With r2SCAN+rVV10, we obtain for Y5Bi3 (space group P63/mcm) a net spin moment of 0.16 Bohr magnetons per atom. Calculations on Yb2MgReO6 (space group P21/c) with r²SCAN yield a net spin moment of 0.10 Bohr magnetons per atom. Calculations on NaPdInF6 (space group P-31c) with r²SCAN yield a net spin moment of 0.22 Bohr magnetons per atom. Calculations on CuNaF$_4$ (space group Cmc2$_1$) with r²SCAN yield a net spin moment of 0.00 Bohr magnetons per atom. With r²SCAN, we obtain for Pd$_6$Fe$_2$Ti (space group Fmmm) a net spin moment of 0.80 Bohr magnetons per atom. Calculations on Nb$_3$MgO$_8$ (space group Cm) with r²SCAN yield a net spin moment of 0.00 Bohr magnetons per atom. Calculations on Mg6NiCoO8 (space group P4/mmm) with r2SCAN+U yield a net spin moment of 0.00 Bohr magnetons per atom. With r²SCAN, we obtain for AlGaCu$_2$Co$_2$Ti$_2$ (space group P$\bar{4}$m2) a net spin moment of 0.00 Bohr magnetons per atom. Calculations on MnMgCs$_2$F$_6$ (space group R3m) with r2SCAN+U yield a net spin moment of 0.00 Bohr magnetons per atom. Calculations on C$_7$H$_5$FeNO$_5$ (space group P2$_1$/c) with r2SCAN+rVV10 yield a net spin moment of 0.21 Bohr magnetons per atom. With r2SCAN+U, we obtain for CrIn$_2$NaF$_6$ (space group Fm$\bar{3}$m) a net spin moment of 0.30 Bohr magnetons per atom. Calculations on FeSnP$_2$O$_8$ (space group P2$_1$/m) with r2SCAN+U yield a net spin moment of 0.00 Bohr magnetons per atom. Calculations on Cs2LaNpSe4 (space group P-3m1) with r2SCAN+rVV10 yield a net spin moment of 0.50 Bohr magnetons per atom. With r²SCAN, we obtain for V$_2$Ti$_3$Ge$_3$ (space group P6$_3$/mcm) a net spin moment of 0.00 Bohr magnetons per atom. With r2SCAN+U, we obtain for PtCoO$_4$ (space group Fdd2) a net spin moment of 0.17 Bohr magnetons per atom. With r2SCAN+rVV10, we obtain for Ce$_2$RbS$_4$ (space group Pnma) a net spin moment of 0.01 Bohr magnetons per atom. With r2SCAN+U+rVV10, we obtain for VAuI$_6$ (space group C2/m) a net spin moment of 0.00 Bohr magnetons per atom. Calculations on PtCo$_2$Ti (space group P4/mmm) with r²SCAN yield a net spin moment of 0.46 Bohr magnetons per atom. With r²SCAN, we obtain for CoSe2 (space group C2/m) a net spin moment of 0.00 Bohr magnetons per atom. With r²SCAN, we obtain for RhPt2 (space group Immm) a net spin moment of 0.68 Bohr magnetons per atom. Calculations on Y2Si (space group Cmcm) with r²SCAN yield a net spin moment of 0.00 Bohr magnetons per atom. Calculations on GaRh$_2$Ce$_2$ (space group P$\bar{1}$) with r²SCAN yield a net spin moment of 0.00 Bohr magnetons per atom. Calculations on AlZnV$_6$ (space group Amm2) with r²SCAN yield a net spin moment of 0.00 Bohr magnetons per atom. With r2SCAN+U, we obtain for MnCaSiO$_4$ (space group Cmcm) a net spin moment of 0.00 Bohr magnetons per atom. With r²SCAN, we obtain for GdKGe$_2$O$_6$ (space group C2/c) a net spin moment of 0.00 Bohr magnetons per atom. Calculations on PaPb$_3$Na$_2$Se$_6$ (space group C2/m) with r2SCAN+rVV10 yield a net spin moment of 0.08 Bohr magnetons per atom. Calculations on Fe$_2$Cs$_7$O$_8$ (space group P2$_1$/c) with r2SCAN+U yield a net spin moment of 0.41 Bohr magnetons per atom. With r2SCAN+rVV10, we obtain for K3Na3ScCl8 (space group R-3m, #166) a net spin moment of 0.00 Bohr magnetons per atom. Calculations on GaRh$_5$V$_2$ (space group Pbam) with r²SCAN yield a net spin moment of 0.00 Bohr magnetons per atom. With r2SCAN+U, we obtain for Mg6NiCrO8 (space group P4/mmm) a net spin moment of 0.00 Bohr magnetons per atom. With r2SCAN+U, we obtain for SrCoP$_2$O$_8$ (space group P$\bar{1}$) a net spin moment of 0.00 Bohr magnetons per atom. Calculations on IrFe$_3$Ti$_2$ (space group P6$_3$/mmc) with r²SCAN yield a net spin moment of 0.89 Bohr magnetons per atom.